{"formula": "pristine Ru(0001)", "case": "surface Ru atom (bonded to 9 Ru, and to 2 C of the adsorbate; 0.1 Å above the adsorbate-free surface's top heavy atom) beside intact adsorbed 2,2,6,6-tetramethyl-3,5-heptanedione (enol), coverage = 0.63/nm2", "xc": "PBEsol ΔSCF on r²SCAN+rVV10 geometries", "remark": "its lab check passed, but had no case like this", "EB(Ru 3d5/2) (EF = 0, calibrated to one experimental line) [eV]": 279.71, "ruthenium 3d5/2 core-electron binding energy shift (ΔCEBE) from the same level in the substrate [eV]": -0.29}